Calculated properties

Within DD-r2SCANH, Sc6MoO12 [R-3] is found to have a theoretical Eg of 4.15 eV.
Within HISS, Mo3Te4 [R-3] (+1% uniaxial strain along [0001]) is found to have a theoretical Eg of 0.00 eV. Experimentally, unstrained Mo3Te4 (hR15, R-3) has a band gap of 0 eV (a metal, no gap).
Al6WMo [C2/m] was studied in revTPSS, where its theoretical Eg equals 0.00 eV.
Within LDA, Ge2SeTe [Pmn21] (+2.4% biaxial strain in the (010) plane) is found to have a theoretical Eg of 0.64 eV.
Within rVV10, CdSn2S3 [Cmmm] (Cmmm order) is found to have a theoretical Eg of 0.00 eV.
Zn2Rh4HfMg [P4/mmm] was studied in r²SCAN, where its theoretical Eg equals 0.00 eV.
Within HSEsol, M'-lutetium orthotantalate [P2/c] (+2% biaxial strain in the (100) plane) is found to have a theoretical Eg of 5.70 eV.
MoSiGe [P3212] (+1.5% biaxial strain in the (11-20) plane) was studied in HSE06, where its theoretical Eg equals 0.52 eV.
CrB [P63/mmc] was studied in HSE06, where its theoretical Eg equals 0.00 eV. When CrB (orthorhombic, Bf type, Cmcm) is measured, the band gap is 0 eV (metallic, no gap).
Ni2Ru3Mo5 [Cm] (at 10 GPa) was studied in LDA, where its theoretical Eg equals 0.00 eV.
Within HSE06, Pb2HfCaO6 [P4mm] is found to have a theoretical Eg of 2.25 eV.
Within TPSS, TaNbCN [R-3m] (+2.4% uniaxial strain along [0001]) is found to have a theoretical Eg of 0.00 eV.